Calculations on non-crystalline Al₀.₅₃Y₀.₄₇OxNy (N/(N+O) = 0.39) with r2SCAN+rVV10 (remark: a learned potential made the glass) yield a harmonic heat capacity (100 K) of 0.195 J/(g K), a harmonic heat capacity (150 K) of 0.311 J/(g K), a harmonic heat capacity (200 K) of 0.406 J/(g K), a harmonic heat capacity (250 K) of 0.479 J/(g K), a harmonic heat capacity (300 K) of 0.535 J/(g K) and a harmonic heat capacity (400 K) of 0.608 J/(g K).
Calculations on amorphous Hf41Si32Al27 oxide with r2SCAN+rVV10 (remark: a learned potential made the glass) yield a harmonic heat capacity (100 K) of 0.152 J/(g K), a harmonic heat capacity (150 K) of 0.236 J/(g K), a harmonic heat capacity (200 K) of 0.305 J/(g K), a harmonic heat capacity (250 K) of 0.360 J/(g K), a harmonic heat capacity (300 K) of 0.404 J/(g K) and a harmonic heat capacity (400 K) of 0.466 J/(g K).
Calculations on amorphous Si62Al38 oxynitride with 43% N with r2SCAN+rVV10 (remark: a learned potential made the glass) yield a harmonic heat capacity (500 K) of 0.979 J/(g K) and a harmonic heat capacity (600 K) of 1.04 J/(g K).
Calculations on non-crystalline Se₄₂Ge₃₄Ga₂₄ with r2SCAN+rVV10 (remark: a learned potential made the glass) yield a harmonic heat capacity (100 K) of 0.223 J/(g K), a harmonic heat capacity (150 K) of 0.272 J/(g K), a harmonic heat capacity (200 K) of 0.296 J/(g K), a harmonic heat capacity (250 K) of 0.309 J/(g K), a harmonic heat capacity (300 K) of 0.316 J/(g K) and a harmonic heat capacity (400 K) of 0.324 J/(g K).